First-principles data

At the DD-r2SCANH with spin-orbit coupling level, Bi2S11 (Pmn2_1, no. 31) shows a computed band gap of 2.25 eV.
At the r2SCAN level, O5PaTa (C2/c, no. 15) shows a volume of 14.2 Å³/atom.